Formula  Functional  TS Si···C distance (bond cleavage) [Å]  Rigid-slab imaginary frequency at the first-order saddle point, given as a positive number [cm⁻¹]  net QTAIM charge on the adsorbate in the transition state [e]  Zero-point vibrational energy correction to the forward reaction barrier [eV]
the reaction cyclo[CH(SiCl2)CHCHCHCH]* → (Cp)* + SiCl2* on Si-terminated Mo5Si3(110)  rev-vdW-DF2  2.58  185  -1.25  -0.03
splitting of adsorbed cyclo[CH(SiH)CHCHCHCH] into adsorbed Cp and adsorbed SiH on the Co/Si-terminated (110) facet of CoSi2  rev-vdW-DF2  2.55  131  -0.44  -0.06